Simulation summary

## Ge(001)-2x1:Cl, reaction AsH3(g) + Cl* → AsH2* + HCl(g) (exchange with a surface group; the two bonds swap partners) at a surface Ge atom, 2.56 nm² cell
r2SCAN+rVV10 results
remark: the saddle covers only a later part of the step
TS distance between the As and Ge atoms that become bonded: 2.44 Å
TS distance between the H and Cl atoms that become bonded: 1.89 Å
d(As–H) at the TS (bond cleaved): 1.57 Å
d(Ge–Cl) at the TS (bond cleaved): 3.76 Å
lower bound on the magnitude of the imaginary frequency at the transition state: 218 cm-1